First-principles data

RuMoN2 (P6_3/mmc), (11-20) face, 7.1 Å thin film by PET-OMat-S (machine-learned potential) => specific surface energy 1.64 J m⁻²